Li4NiCuN2 (No. 191) (double counting: following, kelvin: 1200) was studied in PBEsol+DMFT at 1200 K, paramagnetic, where its paramagnet's gap by DMFT equals 0.4 eV, its paramagnet's largest lasting local moment along one axis by DMFT equals 0.9 μB and its largest instantaneous local moment along one axis by DMFT equals 1.13 μB.

Y4CoNi3Sb4 (No. 215) (double counting: fixed, kelvin: 600) was studied in PBEsol+DMFT at 600 K with a fixed double counting, paramagnetic, where its paramagnet's gap by DMFT equals 0.0 eV, its mass enhancement by DMFT equals 1.5, its electronic heat capacity coefficient γ by DMFT, per formula unit equals 30.1 mJ/(mol K²), its paramagnet's largest lasting local moment along one axis by DMFT equals 0.6 μB and its largest instantaneous local moment along one axis by DMFT equals 1.40 μB.